GaN (#216), sulfur replacing nitrogen at the intrinsic stacking fault on the (111) plane, charge state +1
functional: PBEsol on r²SCAN geometries
remark: not checked against measurements
dopant segregation energy at the site closest to the fault plane, taken from the side of the polar fault with the lower dopant energy, negative values meaning segregation is favored: 0.147 eV
dopant segregation energy at the most favorable site near the fault, taken from the side of the polar fault with the lower dopant energy, negative values meaning segregation is favored: -0.020 eV

AlN (#186), interstitial Na atom at the (11$\bar{2}$0) PSF, R = 1/2[1$\bar{1}$01], q = +1
functional: HSE06 on r²SCAN geometries
remark: not checked against measurements
defect–fault interaction energy at the energetically preferred fault site, negative if attractive: -3.167 eV

Rh (#225), indium replacing rhodium at the intrinsic stacking fault on the (111) plane
functional: RPBE on r²SCAN geometries
remark: not checked against measurements
ΔE$_{seg}$ (site adjacent to the fault plane, nearest position, negative = segregation favored): -0.112 eV

single I-for-Si substitution in the terminating Co/Si plane of CoSi(100), structural relaxation displaces iodine from the site
functional: BEEF-vdW on rescaled rev-vdW-DF2 geometries
remark: the same calculation in rev-vdW-DF2 missed its lab check on pure metals
segregation energy E$_{seg}$ with respect to the same type of site at a depth of 4.4 Å (negative if this site is favoured): -5.79 eV

Al3Sc (Pm-3m), Nb on Sc's site at the antiphase boundary on (111), with a shift of 1/2[1-10]
functional: PBEsol on rescaled r²SCAN geometries (VASP)
remark: not checked against measurements; the reference site may not be converged
ΔE$_{seg}$ (site adjacent to the fault plane, nearest position, negative = segregation favored): -0.402 eV

SiC (#186), interstitial Li at the (5,3) triple Shockley stacking fault on the (0001) plane, polytype 4H, Zhdanov numbers along the outward normal of the Si face, net charge +1
functional: PBEsol on rescaled r²SCAN geometries (VASP)
remark: not checked against measurements; uncertain by about 0.01 eV from the potential step across the fault
energy of segregation from the guest's lower-energy side of the polar fault to its preferred site within or next to the fault (negative when bound): 0.064 eV

TaSi$_{2}$ (#180), arsenic on the silicon sublattice at the (0001) stacking fault, displacement vector 1/6[2$\bar{1}$$\bar{1}$0]
functional: PBEsol on r²SCAN geometries
remark: not checked against measurements
ΔE$_{seg}$ (site adjacent to the fault plane, nearest position, negative = segregation favored): -0.139 eV
segregation energy at the lowest-energy site near the fault (negative = bound): -0.271 eV

As replacing one Ni atom in the topmost atomic layer of the Ni-terminated (100) surface of δ-Ni$_{2}$Si, crystal axes b, a, c in order of increasing length
functional: BEEF-vdW on rescaled rev-vdW-DF2 geometries
remark: the same calculation in rev-vdW-DF2 missed its lab check on pure metals; metastable, as the impurity lies lower away from the site
segregation energy E$_{seg}$ with respect to the same type of site at a depth of 4.4 Å (negative if this site is favoured): -2.98 eV

Ag (#225), Fe substituting for Ag at the (111) coherent twin boundary
functional: r²SCAN
remark: not checked against measurements; an electronic state is unsure
ΔE$_{seg}$ (site adjacent to the fault plane, nearest position, negative = segregation favored): 0.022 eV
segregation energy at the lowest-energy site near the fault (negative = bound): 0.006 eV

Si (#227), Sc_Si at the ESF on the (111) plane, charge state -1
functional: PBEsol on rescaled r²SCAN geometries (VASP)
remark: not checked against measurements; a lower structure may be missing
ΔE$_{seg}$ (site adjacent to the fault plane, nearest position, negative = segregation favored): -0.367 eV

Pt (#225), bismuth replacing platinum at the intrinsic stacking fault on the (111) plane
functional: RPBE on r²SCAN geometries
remark: not checked against measurements
ΔE$_{seg}$ (site adjacent to the fault plane, nearest position, negative = segregation favored): -0.321 eV

Ru (#194), Sn substituting for Ru at the (10$\bar{1}$2) coherent twin boundary
functional: r²SCAN
remark: not checked against measurements; the reference site may not be converged
ΔE$_{seg}$ (smaller-volume site in the fault plane, negative = segregation favored): -0.069 eV
segregation energy at the lowest-energy site near the fault (negative = bound): -0.476 eV

Nb (#229), P substituting for Nb at the unstable stacking fault for 1/2[1$\bar{1}$1] slip on (110)
functional: r²SCAN
remark: not checked against measurements
ΔE$_{seg}$ (site adjacent to the fault plane, nearest position, negative = segregation favored): -0.496 eV
Δγ per 1% of sites (dilute random solution estimate): -12.8 mJ/m²

GaAs (#216), oxygen replacing arsenic at the intrinsic stacking fault on the (111) plane, charge state +1
functional: PBEsol on rescaled r²SCAN geometries (VASP)
remark: not checked against measurements; uncertain by about 0.005 eV from the potential step across the fault
dopant segregation energy at the site closest to the fault plane, taken from the side of the polar fault with the lower dopant energy, negative values meaning segregation is favored: -0.034 eV
dopant segregation energy at the most favorable site near the fault, taken from the side of the polar fault with the lower dopant energy, negative values meaning segregation is favored: -0.035 eV

single I-for-W substitution 3.1 Å under the terminating Si plane of tetragonal WSi$_{2}$(112)
functional: BEEF-vdW on rescaled rev-vdW-DF2 geometries
remark: the same calculation in rev-vdW-DF2 missed its lab check on pure metals; metastable, as a structure with a displaced host atom lies over 1 eV lower; reference state: metastable, as a structure with a displaced host atom lies lower
segregation energy E$_{seg}$ with respect to the same type of site at a depth of 5.1 Å (negative if this site is favoured): -1.21 eV

ZnSe (F-43m), interstitial He at the intrinsic stacking fault on (111), charge 0
functional: HSE06 on r²SCAN geometries
remark: not checked against measurements
defect–fault interaction energy at the energetically preferred fault site, negative if attractive: -0.140 eV

Cu (#225), yttrium replacing copper at the intrinsic stacking fault on the (111) plane
functional: RPBE on r²SCAN geometries
remark: not checked against measurements
ΔE$_{seg}$ (site adjacent to the fault plane, nearest position, negative = segregation favored): -0.070 eV

ZnO (P63mc), Mn on Zn's site at the prismatic stacking fault on (11-20), with a shift of 1/2[1-101], charge 0
functional: HSE06 on r²SCAN geometries
remark: not checked against measurements
ΔE$_{seg}$ (site adjacent to the fault plane, nearest position, negative = segregation favored): -0.052 eV

Al (#225), arsenic replacing aluminum at the intrinsic stacking fault on the (111) plane
functional: RPBE on rescaled r²SCAN geometries (VASP)
remark: not checked against measurements
ΔE$_{seg}$ (site adjacent to the fault plane, nearest position, negative = segregation favored): -0.089 eV

Ge (#194), Ge-site P substitution at the I3 (T2) fault lying in the (0001) plane, charge state +1
functional: PBEsol on rescaled r²SCAN geometries (VASP)
remark: not checked against measurements
ΔE$_{seg}$ (site adjacent to the fault plane, nearest position, negative = segregation favored): 0.005 eV
segregation energy at the lowest-energy site near the fault (negative = bound): 0.006 eV

BP (#216), Bi substituting for P at the (111) coherent twin boundary, ortho-twin, in the 0 charge state
functional: PBEsol on rescaled r²SCAN geometries (VASP)
remark: not checked against measurements
ΔE$_{seg}$ (site adjacent to the fault plane, nearest position, negative = segregation favored): -0.164 eV

InAs (F-43m), S on As's site at the intrinsic stacking fault on (111), charge +1
functional: r²SCAN (VASP)
remark: not checked against measurements; uncertain by about 0.005 eV from the potential step across the fault
dopant segregation energy at the site closest to the fault plane, taken from the side of the polar fault with the lower dopant energy, negative values meaning segregation is favored: -0.002 eV
dopant segregation energy at the most favorable site near the fault, taken from the side of the polar fault with the lower dopant energy, negative values meaning segregation is favored: -0.009 eV

InSb (F-43m), Ca on In's site at the intrinsic stacking fault on (111), charge -1
functional: PBEsol on rescaled r²SCAN geometries (VASP)
remark: not checked against measurements; uncertain by about 0.005 eV from the potential step across the fault
dopant segregation energy at the site closest to the fault plane, taken from the side of the polar fault with the lower dopant energy, negative values meaning segregation is favored: -0.088 eV

Mo (Im-3m), Pt on Mo's site at the top of the slip by 1/2[1-11] on (110)
functional: RPBE on r²SCAN geometries
remark: not checked against measurements
ΔE$_{seg}$ (site adjacent to the fault plane, nearest position, negative = segregation favored): -0.915 eV